First-principles data

## reaction AlH3(N(CH3)3)* → AlH3* + N(CH3)3* on Rh(111) precovered with 1.3 hfac per nm², 1.57 nm² cell, hfac: hexafluoroacetylacetonate
harmonic transition-state theory on r²SCAN+rVV10//rev-vdW-DF2 results
remark: the same calculation in rev-vdW-DF2 missed its lab check on clean surfaces' barriers; it may split as it lands; only an estimate, as no saddle converged; the slab's lower magnetic state isn't used; may be too fast, as any rise to the separated fragments isn't counted
log10 of the forward rate constant in s⁻¹ (200 °C): -14.8
log10 of the forward rate constant in s⁻¹ (300 °C): -9.7
log10 of the forward rate constant in s⁻¹ (400 °C): -6.1